DFT results

PET-OMAD-S (machine-learned potential) predicts that RuNbN2 (space group No. 156) has a volume of 12.3 A^3/atom.
r2SCAN predicts that In2GaSb3 (space group Imm2) has a volume of 33.0 A^3/atom.
PET-MAD-S 1.6 (machine-learned potential) gives CsBr2F (space group P4/mmm) a volume of 33.6 A^3/atom.
PBE+D3(BJ) predicts that Zn2SO4 (space group No. 13) ((001)-plane biaxial strain: -1.5%) has a volume of 13.9 A^3/atom.